| formula | method | remark | formation energy (against CH4(g) and H2(g)) [eV] |
|---|---|---|---|
| CCHC on the Al-terminated (110) surface of Al$_{3}$Ti | optB88-vdW//rev-vdW-DF2 | the same calculation in rev-vdW-DF2 missed its lab check | 3.88 |